DFT results

[HSE06//r²SCAN+rVV10] initially clean β-Si3N4(10-10) with 1.5 H/nm² adsorbed, cell area 1.32 nm²: highest occupied state of the slab's upper half relative to the vacuum level = -5.64 eV, LUMO level of the upper half of the slab relative to vacuum = -2.67 eV
[r²SCAN+rVV10] one H2O molecule on suspended monolayer hexagonal BN with a 13-atom hole of the three rings around one B whose 9 rim atoms are each passivated by one H, transition-state structure for through-plane transport: pore dilation (average lateral displacement of the closest sheet atoms away from the guest species) = 0.00 Å, maximum displacement magnitude u_max among sheet atoms = 0.26 Å, energy penalty for distortion of the host sheet = 0.02 eV, total spin magnetic moment = 0.00 μB
[PBEsol on HSE06 geometries] w-AlN, complex of an Al vacancy and Al-site Ge, charge 0, spin 1, about C1 symmetry, nucleus: Al with 4 N at 1.87 to 1.90 Å, 3.17 Å from the atom with the most spin: e²qQ/h of ²⁷Al = 3.99 MHz, atomic spin population (Voronoi partitioning) = 0.002 electrons
[HSE06] interstitial O near the interface of HfO2/SiO2 on Si0.75Ge0.25(001) strained to Si, 0.0 Å into the Si0.75Ge0.25 from interface 1, the upper (001) face of Si0.75Ge0.25 against SiO2, bonded to 2 Si at charge 0, bonded to 2 Si at charge -2 (remark: one site in one model; one charge is only metastable; its rebonding leaves an atom further out short of a bond; the defect moves or rebonds away from this site; not converged with the cell's size; this method missed its lab check; includes rebonding): vertical charge transition level above the Si0.75Ge0.25 VBM (charge -1 → 0) = 0.44 eV, E_relax after vertical transition (-1 → 0) = 2.57 eV, mass-weighted structural difference between the equilibrium geometries in charge states 0 and -1 = 14.7 amu^½ Å
[RPBE] Mg on the Si site at the (011) twin boundary in MnP-type NiSi, GB solute coverage = 1.51 atoms nm⁻² (remark: not checked against measurements; the solute's site lies off the boundary plane): segregation energy from the same sort of site in bulk NiSi (negative if bound) at the most stable site = 0.08 eV
[r²SCAN+rVV10] MFM capacitor at V = 0 (film: Pca21 Hf0.5Zr0.5O2 (001), both electrodes: Nb (110)), 8 cation planes thick, ordered alloy, bcc Nb strained to fit the film, abrupt single-domain model, polarization counted from cubic fluorite, polarized from bottom to top, with one O moved from the film's outermost layer into the electrode at the bottom interface, one per 79 Å², neutral cell (remark: not checked against measurements): defect-induced change in total Bader electron population of the bottom electrode's host atoms = -0.55, Bader electron transfer from the defect to the top electrode atoms = -0.05, Bader partial charge of the migrated O = -1.39 e, z-depth of the moved O relative to the electrode's first metal plane (positive into the electrode) = 1.02 Å
[HSE06 ΔSCF on r²SCAN+rVV10 geometries] α-cristobalite SiO2(101) surface with 4.9 single silanol groups per nm², C atom (in C5H14InO; bonded to 3 H and In; one of 2 alike) of reacted InMe2(OiPr) (turned into C5H14InO (with H from the slab, on O)), 0.61 nm⁻² coverage (remark: not checked against measurements; other products may be lower): core-level C 1s binding-energy shift (relative to C bonded to 3 H and In in gaseous InMe2(OiPr)) = -0.26 eV
[RPBE] lone Cu adatom on the Ru-alloyed Al(111) surface, with Ru in 25% of top-layer sites (remark: not checked against measurements; a lower site was missed; a lower site may have been missed; the adatom is metastable, as it's lower once it enters or rearranges the surface; the adatom is partly embedded, or the surface buckles under it; the added element's arrangement is assumed): surface migration energy by the hopping mechanism, easiest direction = 0.212 eV, barrier for replacement of a surface-layer atom by the adatom (exchange process) = 0.000 eV
[r²SCAN+rVV10] Cl-covered Si(001)-2×1, reaction SiH4(g) + Cl* → H* + SiH3Cl(g) (exchange with a surface group; the two bonds swap partners) at a surface Ge atom next to Ge, 2.36 nm² cell (remark: not checked against measurements; a higher saddle may lie on the way; other bonds change too; the saddle covers only a later part of the step; the saddle covers only part of the step): backward barrier from the adsorbed products = 1.39 eV
[rev-vdW-DF2] CHCCHCHO(a) → CHCHCCH(a) + O(a) on the Pt(111) facet (remark: not checked against measurements): reaction energy for separately adsorbed reactants and products = 0.45 eV
[r2SCAN] a-InGaO (In:Ga = 1:1), O atom (bonded to 1 In and 2 Ga; 3.89 Å from the defect) at interstitial H (charge -1; as H on metal; nearest metals In at 1.8 Å, In at 2.2 Å, In at 2.5 Å, Ga at 3.0 Å and Ga at 3.2 Å) (remark: such values missed their lab check; a learned potential made the glass; usually not the lowest form at this charge): C_Q (e²qQ/h) of ¹⁷O = 5.90 MHz, quadrupolar asymmetry parameter η_Q = 0.41
[DD-r²SCAN] zinc-blende GaAs, Ga-site Pt, lowest formation energy configuration for each q (remark: the spin is unsure): donor level (+1/0) above E_v = 0.18 eV, d(E_T − E_V)/dp, +1/0 level = 3 meV/GPa, pressure dependence of the (+1/0) level depth below E_C, d(E_C − E_T)/dP = 110 meV/GPa
[HSE06 ΔSCF on r²SCAN geometries] zircon-type ZrSiO4, complex of a Si vacancy and Si-site P, charge -3, atom: P with 4 O at 1.53 to 1.55 Å, part of the defect (remark: such values missed their lab check, which had only other elements): P 2p core-level binding energy shift relative to substitutional P on the Si site in charge state +1 = -1.05 eV
[HSE06 + one-dimensional multiphonon theory] 4H-SiC (P63mc), Si-site Fe, Si_h site, net magnetic moment 5 μB when the charge is -1 and 4 μB when it is -2 (remark: such values missed their lab check badly, and real capture can be far faster): electron-capture cross section of the -1 charge state at 300 K, direct multiphonon process = 9.3e-19 cm², electron-capture cross section of the -1 charge state at 150 K, direct multiphonon process = 2.7e-19 cm², electron-capture cross section of the -1 charge state at 450 K, direct multiphonon process = 1.5e-18 cm², direct multiphonon electron capture coefficient at 300 K for the defect in charge state -1 = 1.8e-11 cm³/s, thermal activation energy of σ_n near 300 K, electron capture at q = -1 = 0.04 eV
[r2SCAN] amorphous In-Ga-Zn oxide (In:Ga:Zn = 3:1:1), O atom (bonded to 1 In, 1 Ga and 1 Zn; to 3 In and 1 Ga without the defect; 3.30 Å from the defect) at interstitial H (charge -1; as a hydroxyl; nearest metals Ga at 2.4 Å, Ga at 2.4 Å, In at 3.0 Å, In at 3.0 Å and Zn at 3.3 Å) (remark: not checked against measurements; a learned potential made the glass; metals trap two of the electrons, and in HSE06 such forms are almost never as stable as charge +1; includes a lasting rearrangement of the glass; without the cell's charged background, about 0.2 eV higher per unit of positive charge; with the core hole its sign may differ): initial-state O 1s core-level binding energy shift relative to the O average in the defect-free film = 0.47 eV, initial-state contribution to the O 1s binding energy shift, referenced to the same atom with no defect present = 0.33 eV
[HSE06 on r²SCAN+rVV10 geometries] polar orthorhombic (Pca21) HfO2 with Sc on 12.5% of the cation sites and compensating vacancies on 3.12% of the O sites, (001) film at +2% biaxial strain, one quasi-random Hf28Sc4O62 cell, uniform polarization reversal through the tetragonal structure (remark: the tetragonal structure is distorted): calculated bandgap energy (at the transition state) = 5.54 eV